First-principles data

## In substituting for Si at the NiSi2(001)/Si(001) interface, 1.69×10¹⁴ per cm²
r2SCAN results
remark: an idealized interface; this method failed its lab check
energy on the substitutional site in the interior of Si relative to the main interface site: 0.73 eV
ΔE (substituting for Si in Si atomic layer 7, with respect to the main interfacial site): 0.67 eV
substitutional impurity energy in the third atomic plane of silicon, referenced to the principal interface site: 0.36 eV
site energy when replacing a host atom in the second silicon atomic layer, with the main interface site taken as zero: 0.23 eV
energy difference ΔE for Si-site substitution in the first Si atomic layer, measured from the main interface site: 0.36 eV
energy at the Si site in the second atomic layer of NiSi2 relative to the main interface site: 0.00 eV